Calculated properties

r²SCAN run on Hf3Ru4Sn (Pmmm, no. 47) (remark: metallic, and in good metals electrons carry most of the heat) finished: Pugh's ductility index (B/G) = 1.88, speed of sound (longitudinal) = 5.24 km s⁻¹, shear wave velocity = 2.93 km s⁻¹, vm = 3.26 km s⁻¹, θ_Debye = 379 K, minimum lattice thermal conductivity = 0.94 W m-1 K-1
r²SCAN run on SrAu3Sn (I4mm, no. 107) finished: EFG Vzz (Sr) = -3.42 ×10²¹ V/m², quadrupole asymmetry parameter for strontium = 0.00, magnitude of CQ(Sr) = 25.2 MHz, highest-frequency Sr NQR line = 4.20 MHz
r2SCAN shifted to the HSE06 gap run on PbSeO3 (P2_1/c, no. 14) finished: direct absorption onset at α = 1 μm⁻¹ = 4.69 eV, computed absorption onset relative to the band gap = 0.17 eV, direct absorption onset at α = 10 μm⁻¹ = 4.95 eV, direct absorption coefficient at 589 nm = 0.00 per μm, ideal PCE at 0.5 μm absorber thickness (direct transitions only) = 0.0 %
r²SCAN run on K3Fe(CN)6 (P21/c) finished: energy above hull (E_hull) = 118 meV/atom, cohesive energy = 5.29 eV atom⁻¹, ρ_calc = 1.88 g cm⁻³; vs experimental value: K3Fe(CN)6 (phase not stated): density = 1.84 g/cm³
r²SCAN run on SrMgIn (C2/m, no. 12) finished: enthalpy of formation = -0.4 eV atom⁻¹
r²SCAN run on NdPdP (P6_3/mmc, no. 194) finished: worst-axis ρ0λ = 79.3 ×10⁻¹⁶ Ω m²
r²SCAN run on Y6TeSe3S2 (C2/m) finished: Y 4d partial density of states at the Fermi level per eV per Y atom = 0.74, Te 5s partial density of states at the Fermi level per eV per Te atom = 0.005, Te 5p partial density of states at the Fermi level per eV per Te atom = 0.065, Se 4p partial density of states at the Fermi level per eV per Se atom = 0.077, S 3p partial density of states at the Fermi level per eV per S atom = 0.065
r²SCAN run on TlLa2NpO8 (P2/m) finished: ΔE(VB1–VB2) = 0.22 eV
r²SCAN run on CaRhPd2B (P4/mmm, no. 123) finished: unscreened Drude plasma energy = 2.70 eV, smallest principal Drude plasma energy ħω_p = 2.52 eV, lowest-energy plasmon = 13.27 eV, interband transition threshold = 0.42 eV, quasi-static Q_LSPR (−ε1/ε2) at 633 nm = 0.02, percentage of solar radiation absorbed by an opaque slab = 43 %
r2SCAN+rVV10 run on ZrC5H5Br3 (P-1, no. 2) finished: Pugh's ductility index (B/G) = 1.94, speed of sound (longitudinal) = 2.87 km s⁻¹, shear wave velocity = 1.58 km s⁻¹, vm = 1.77 km s⁻¹, θ_Debye = 216 K, minimum lattice thermal conductivity = 0.56 W m-1 K-1
r2SCAN+rVV10 run on K2LiTlSb2 (Ibam, no. 72) finished: normalized first moment of the occupied Sb 5s projected density of states about EF = -8.45 eV, 5p-projected electron count per Sb site in the occupied bands = 4.1, normalized first moment of the occupied Sb 5p projected density of states about EF = -1.50 eV
r²SCAN run on Ca2Ag3ZnGa4 (P-4m2) finished: EFG Vzz (Ca) = 1.19 ×10²¹ V/m², quadrupole asymmetry parameter for calcium = 0.10, magnitude of CQ(Ca) = 1.18 MHz, highest-frequency Ca NQR line = 0.252 MHz, EFG Vzz (Zn) = -0.89 ×10²¹ V/m², quadrupole asymmetry parameter for zinc = 0.00
r²SCAN run on Ag2SnGeS4 (Pmn21) finished: G = 14.2 GPa, Young's modulus E = 38.4 GPa, Poisson ratio (ν) = 0.35, ρ_calc = 4.75 g cm⁻³, K = 41.4 GPa, AU = 2.7
r2SCAN with spin–orbit coupling run on C5H12BrNO (P2_1/m, no. 11) finished: VB spin splitting = 0.00 meV, k-linear spin-splitting coefficient of the valence band = 0.00 eV Å, spin-splitting energy ΔE (CB) = 0.00 meV, CB spin-splitting coefficient α = 0.00 eV Å
r2SCAN+U run on CdMoF6 (R-3, no. 148) finished: EFG Vzz (Cd) = -1.97 ×10²¹ V/m², quadrupole asymmetry parameter for cadmium = 0.00, EFG Vzz (Mo) = 17.1 ×10²¹ V/m², quadrupole asymmetry parameter for molybdenum = 0.00, magnitude of CQ(Mo) = 9.07 MHz, highest-frequency Mo NQR line = 2.72 MHz
r²SCAN run on CdInSnS4 (Imma, no. 74) finished: atomic volume = 24 Å^3/atom